Q: What does MACE-MPA-0 (machine-learned potential) give for SnNiCe (Pnma)?
A: The formation enthalpy is -0.6 eV atom⁻¹.

Task: estimate the DFT-LDA result for AlB5N5P (P3m1) (remark: doubtful: it includes the strain energy of another functional's geometry).
Answer: formation enthalpy -0.7 eV atom⁻¹

Q: What does DFT (PBEsol) give for V2TiHfO8 (C222)?
A: The formation enthalpy is -2.9 eV atom⁻¹.

Task: estimate the PET-MAD-S 1.6 (machine-learned potential) result for InGaSe3 (P63/mmc).
Answer: formation enthalpy -0.5 eV atom⁻¹

Task: estimate the DFT (PBE) result for TiMoN2 (P-6m2) (remark: doubtful: it includes the strain energy of another functional's geometry).
Answer: formation enthalpy -0.9 eV atom⁻¹

Task: estimate the r2SCAN meta-GGA result for Al2GaInN4 (Pmm2).
Answer: formation enthalpy -0.9 eV atom⁻¹

Q: What does DFT-LDA give for WMo2ReS8 (P3m1) (remark: doubtful: it includes the strain energy of another functional's geometry)?
A: The formation enthalpy is -1.0 eV atom⁻¹.

Task: estimate the PET-MAD-S 1.6 (machine-learned potential) result for AuInBr2 (P3m1) (remark: doubtful: it includes the strain energy of another functional's geometry).
Answer: formation enthalpy -0.4 eV atom⁻¹

Q: What does PBE+D3(BJ) give for Pb2TiS4Se2 (P-3m1)?
A: The formation enthalpy is -0.5 eV atom⁻¹.

Q: What does AM05 give for Fe2RuBiO6 (R3)?
A: The formation enthalpy is -1.1 eV atom⁻¹.

Experiment gives RuSi (phase not stated) a formation enthalpy of -15.9 kcal/mol (298 K).
Task: estimate the DFT (PBE) result for RuSi (P63/mmc).
Answer: formation enthalpy -0.4 eV atom⁻¹

Task: estimate the DFT (PBEsol) result for Cr3Re (P4/mmm).
Answer: formation enthalpy 0.0 eV atom⁻¹

Q: What does DFT (PBE) give for Zn3Mn8Y (I41/amd)?
A: The formation enthalpy is 0.1 eV atom⁻¹.

Task: estimate the PET-OMat-S (machine-learned potential) result for CoMnTi2 (P4/mmm).
Answer: formation enthalpy -0.4 eV atom⁻¹

Q: What does PBE+D3(BJ) give for CdSnO3 (R32)?
A: The formation enthalpy is -1.4 eV atom⁻¹.

Task: estimate the DFT (PBE) result for WMn3O6 (R3) (remark: doubtful: it includes the strain energy of another functional's geometry).
Answer: formation enthalpy -1.8 eV atom⁻¹

Q: What does AM05 give for InSbO2S2 (Cmmm) (remark: doubtful: it includes the strain energy of another functional's geometry)?
A: The formation enthalpy is -0.7 eV atom⁻¹.

Q: What does r2SCAN meta-GGA give for Ti2CaBaO6 (Pm) (remark: doubtful: it includes the strain energy of another functional's geometry)?
A: The formation enthalpy is -3.4 eV atom⁻¹.

Task: estimate the DFT (PBEsol) result for Pb2SeTe (P3m1).
Answer: formation enthalpy -0.3 eV atom⁻¹

Q: What does r2SCAN meta-GGA give for Cd4SeSTe2 (P2/m) (remark: doubtful: it includes the strain energy of another functional's geometry)?
A: The formation enthalpy is -0.5 eV atom⁻¹.

Q: What does revPBE give for Al2CuPt (P2/m) (remark: doubtful: it includes the strain energy of another functional's geometry)?
A: The formation enthalpy is -0.5 eV atom⁻¹.

Q: What does PET-OMat-S (machine-learned potential) give for Ni2PtCo (R3m)?
A: The formation enthalpy is 0.0 eV atom⁻¹.

Q: What does DFT (PBEsol) give for Ca2TiMnO6 (Fm-3m) (remark: not the ground state)?
A: The formation enthalpy is -2.8 eV atom⁻¹.

Experimentally, VO2 (tetragonal, P42/mnm) has a formation enthalpy of -713 kJ/mol.
Task: estimate the r2SCAN meta-GGA result for rutile VO2 (P42/mnm) (spins ferromagnetic) (remark: doubtful: it includes the strain energy of another functional's geometry).
Answer: formation enthalpy -2.7 eV atom⁻¹